First-principles data

NiRhCo8 (space group P4/m)
functional: DFT-PBEsol
energy of mixing from RhCo4 and NiCo4 in the I4/m structure: 3.951 meV/atom
Poisson's ratio (Hill average): 0.297
longitudinal speed of sound in a polycrystal: 6.262 km/s
transverse speed of sound in a polycrystal: 3.364 km/s
elastic Debye temperature: 505.6 K